DFT results

| Crystal | System | Theory | Remark | Electrostatic potential step at n_e = 3×10¹³ cm⁻² [mV] |
|---|---|---|---|---|
| a 3-layer stack of MoSe2 in AbA CaC AbA stacking | sites lettered from the bottom, anions in capitals, doped by two symmetric gates, carriers at 300 K, atoms held fixed, steps are vacuum above minus below, each extrapolated to the plane midway between the outermost atoms | r2SCAN+rVV10 | this method missed its lab check | 0.0 |
| an antiparallel bilayer of WS2 on MoS2 in AbA BaB stacking | sites lettered from the bottom, anions in capitals, strained to a common lattice, doped by two symmetric gates, carriers at 300 K, atoms held fixed, steps are vacuum above minus below, each extrapolated to the plane midway between the outermost atoms | DFT (LDA) | the same calculation in r2SCAN+rVV10 missed its lab check | 116.1 |
| AbA BcB-stacked Janus bilayer MoSSe (Se-Mo-S/S-Mo-Se) | site order bottom to top, uppercase = anion, symmetric double-gate doping, T_el = 300 K, fixed ions, ΔV = V_vac(top) − V_vac(bottom), each extrapolated to the midplane of the outermost atoms | r2SCAN+rVV10 | this method missed its lab check | -17.7 |